{"compound": "(2×1) Si(100) with one fluorine atom chemisorbed on each atom of the surface dimers", "system": "etch step (*Ge)(*Si)(*SiF)SiF + HF(g) → (*Ge)(*SiF)SiF2 + *SiH (HF breaking the Si-Si back bond; Ge in place of one of the site's Si neighbours), 1.18 nm² cell", "method": "transition-state theory on HSE06-D3(BJ)//r²SCAN+rVV10 with a ωB97M-V cluster correction", "remark": "r2SCAN+rVV10 missed its lab check on barriers", "common logarithm of the rate in s⁻¹ per empty site for crossing the barrier from the gas at 1 Torr and 25 °C": -19.0, "common logarithm of the rate in s⁻¹ per empty site for crossing the barrier from the gas at 1 Torr and 250 °C": -9.6, "common logarithm of the rate in s⁻¹ per empty site for crossing the barrier from the gas at 1 Torr and 600 °C": -4.4, "log₁₀ of the surface reaction rate constant k (s⁻¹) from the adsorbed state at 25 °C": -15.1, "log₁₀ of the surface reaction rate constant k (s⁻¹) from the adsorbed state at 250 °C": -3.4, "log₁₀ of the surface reaction rate constant k (s⁻¹) from the adsorbed state at 600 °C": 2.8}
{"compound": "H-covered 4H-SiC(000-1) with bilayer steps, apart from the reacting sites", "system": "reaction PH3(g) → PH2* + H* (dissociative adsorption) at two neighbouring atoms of a step's edge (bare Si and bare Si), 2.62 nm² cell", "method": "transition-state theory on HSE06-D3(BJ)//r²SCAN+rVV10", "remark": "r2SCAN+rVV10 missed its lab check on barriers; a barrierless path may exist; a spin crossing wasn't calculated; a structure isn't fully relaxed; its electronic state is in doubt", "lg(r/s⁻¹) per free surface site, gas → TS, 1 Torr, 1100 °C": 4.5, "lg(r/s⁻¹) per free surface site, gas → TS, 1 Torr, 1350 °C": 4.2, "lg(r/s⁻¹) per free surface site, gas → TS, 1 Torr, 1600 °C": 4.1}